First-principles data

Q: What does r²SCAN give for the Tl2Cu2SnSe4(110) surface (space group Fmm2, No. 42) (12.0-Å-thick slab)?
A: The valence band maximum below the vacuum level is 5.3 eV.